Computed values

[r2SCAN with HSE06 band edges] HfZrO4 in P21, No. 4, Ge substituting for Hf (Ge_Hf), ordered alloy (remark: the carriers may be the host's own; a charge may not be stable): most positive stable charge state = 2 e
[DFT (r2SCAN)] coincidence interface of Ir(111) with N-terminated WC-type TaN(0001), coincidence-site match of 16:13 surface cells, θ = 13.9°, TaN strain 2.7%, 2.7% (remark: an idealized interface): lowest formation energy of an interfacial Ir vacancy (against bulk Ir) = 0.72 eV, lowest formation energy of an interfacial Ir interstitial (against bulk Ir) = 0.19 eV
[transition-state theory with Eckart tunneling on PBE0-D3(BJ)//ωB97X-D3(BJ)] the gas-phase ligand exchange MoF6 + SiH3N(CH3)2 → Mo(N(CH3)2)F5 + SiH3F (remark: not checked against measurements; overstated, as the saddle lies below the reactants): log10(k_∞/cm³ molecule⁻¹ s⁻¹) at 100 °C = -17.7, log10(k_∞/cm³ molecule⁻¹ s⁻¹) at 200 °C = -17.4, log10(k_∞/cm³ molecule⁻¹ s⁻¹) at 300 °C = -17.1, log10(k_∞/cm³ molecule⁻¹ s⁻¹) at 400 °C = -16.9
[rev-vdW-DF2] CHCHCH on the (0001) surface of cobalt: nearest surface Co distance from adsorbate C = 1.93 Å, longest intra-adsorbate C-H bond length = 1.12 Å, d(C–C) in the adsorbate = 1.43 Å
[transition-state theory on r2SCAN+rVV10 (no better than guessing on published processes)] bare (100) face of TiN vs. amorphous SiO2 with 4.1 OH per nm², initial uptake of bis(cyclopentadienyl)ruthenium after the inhibitor 3-hexyne (100 Pa; a layer with a one-molecule gap in each cell wherever it stays), precursor partial pressure 10 Pa (remark: this method missed its lab check on sticking probabilities; first steps on ideal surfaces, not a film's selectivity; one patch of a glass that a learned potential made; the limits are for a further step that takes 1 s or no time; the slab has a lower form; this approach missed its lab check on selectivity; uptake on TiN(100) is rough): lower limit of the base-10 logarithm of the rate of uptake on TiN(100) relative to that on SiO2 at 150 °C = 6.0, lower limit of the base-10 logarithm of the rate of uptake on TiN(100) relative to that on SiO2 at 250 °C = 4.1, lower limit of the base-10 logarithm of the rate of uptake on TiN(100) relative to that on SiO2 at 350 °C = 2.8, upper bound on log10(r_TiN(100)/r_SiO2) at 150 °C = 9.8, upper bound on log10(r_TiN(100)/r_SiO2) at 250 °C = 7.1, upper bound on log10(r_TiN(100)/r_SiO2) at 350 °C = 5.4
[LAK on r2SCAN geometries] In-Ga-O in the amorphous phase (In:Ga at. ratio 1:5), Ga atom (bonded to 5 O at 1.90 to 1.98 Å), pristine, quenched model 2 (remark: such values missed their lab check; a learned potential made the glass): ⁷¹Ga quadrupole coupling constant (C_Q) = 22.8 MHz
[rev-vdW-DF2] CH3C(CH)N adsorbed on W(110): nearest surface W distance from adsorbate C = 2.15 Å, nearest surface W distance from adsorbate N = 2.06 Å, C–H bond length in the adsorbate = 1.10 Å, maximum C–C bond distance in the adsorbate = 1.50 Å, C–N bond length in the adsorbate = 1.40 Å
[ωB97M-V//ωB97X-D3(BJ)] gas-phase dissociation GaMeBr⁺ → GaBr⁺ + CH3 (remark: not checked against measurements): dissociation energy D_0 = 3.58 eV
[r2SCAN+rVV10] amorphous Si2N2O with 1.7 × 10¹⁴ NH2/cm², 3.4 × 10¹⁴ OH/cm² and 3.4 × 10¹⁴ NH/cm², etch step (*O)SiF3 + HF(g) → *OH + SiF4(g) (HF breaking the last Si-O back bond; once the site has reacted with 2 HF; the site also has a dative bond to *NH2), at the Si that starts bonded to F at 1.64, F at 1.64, F at 1.67, N at 1.75 and O at 1.77 Å, whose 1.77 Å bond breaks, 1.18 nm² cell (remark: one patch of a glass that a learned potential made; one site of one small amorphous model; the reference surface relaxed to a lower form; the surface is metastable, as it has a lower form): zero-point contribution to the adsorption energy of the reactant = 0.08 eV
[transition-state theory on RPBE//r2SCAN+rVV10] (2×1) Ge(100) with one chlorine atom chemisorbed on each atom of the surface dimers, etch step (*Ge)2(*GeCl)GeCl + H2O(g) → (*Ge)2(*GeCl)Ge(OH) + HCl(g) (H2O replacing Cl), 1.28 nm² slab model (remark: r2SCAN+rVV10 missed its lab check on barriers; the products lie above the transition state): log base 10 of the number of barrier crossings per second per open site from the gas at 25 °C and 1 Torr = -16.5, log base 10 of the number of barrier crossings per second per open site from the gas at 250 °C and 1 Torr = -8.6, log base 10 of the number of barrier crossings per second per open site from the gas at 600 °C and 1 Torr = -4.4
[r2SCAN+rVV10] ZrO2:Sc (12.5 cat%) in the monoclinic P21/c phase with compensating V_O on 3.12% of sites, 0 GPa, Zr28Sc4O62 quasirandom supercell, single configuration: mean Bader charge on Sc atoms = 2.11 e, mean Bader charge on Zr atoms = 2.68 e, mean Bader charge on O atoms = -1.34 e
[scalar-relativistic MP2] an isolated pair of neutral P and Zn atoms, lowest electronic state found, relative to the separate atoms (remark: not checked against measurements): pair interaction energy at an interatomic distance of 1.1 Å = 41.26 eV, pair interaction energy at an interatomic distance of 1.2 Å = 27.18 eV, pair interaction energy at an interatomic distance of 1.3 Å = 17.83 eV, pair interaction energy at an interatomic distance of 1.4 Å = 11.49 eV, pair interaction energy at an interatomic distance of 1.5 Å = 7.218 eV, pair interaction energy at an interatomic distance of 1.6 Å = 4.405 eV
[CCSD(T)//ωB97X-D3(BJ)] gas-phase dissociative ionization e⁻ + SrCp → Sr⁺ + Cp + 2 e⁻ (remark: not checked against measurements): 0 K thermochemical threshold energy = 8.66 eV
[PBE0-D3(BJ)/SMD//B3LYP-D4] GeH2(SiH3)–OH + H3O⁺(aq) (Ge–O acid hydrolysis, SiGe cluster model), plus 3 explicit H2O, etchant conc. 1 M, proceeding associatively (remark: this method missed its lab check): overall free-energy barrier ΔG‡ (25 °C, largest climb from the reactants or any earlier minimum) = 31.4 kJ mol⁻¹, log₁₀(k_TST/s⁻¹) per bond (25 °C, [etchant] = 1 M) = 7.3
[DFT (r2SCAN)] In-Zn-O in the amorphous phase (In:Zn at. ratio 1:1), O atom (bonded to 4 In; 2.67 Å from the defect) at an O vacancy holding two H (charge +2; as one H on metal and a hydroxyl; the missing O was bonded to 4 In; nearest metals In at 2.0 Å, In at 2.1 Å, In at 2.4 Å, In at 2.6 Å and In at 3.5 Å) (remark: not checked against measurements; a learned potential made the glass; without the cell's charged background, about 0.2 eV higher per unit of positive charge; with the core hole its sign may differ): initial-state O 1s core-level shift (CLS) from the mean O binding energy in the defect-free film = -0.15 eV, initial-state O 1s core-level binding energy shift relative to the same atom in the defect-free structure = 0.50 eV
[DFT (r2SCAN)] low-density amorphous InGaZnO4 (4.75 g/cm³), Ga atom (bonded to 4 O; 3.48 Å from the defect) at interstitial H (charge -1; as a hydroxyl; nearest metals Ga at 2.3 Å, In at 2.6 Å, Zn at 3.0 Å, Ga at 3.1 Å and In at 3.1 Å) (remark: such values missed their lab check; a learned potential made the glass; metals trap two of the electrons, and in HSE06 such forms are almost never as stable as charge +1): ⁷¹Ga quadrupole coupling constant (C_Q) = -4.0 MHz, quadrupolar asymmetry = 0.74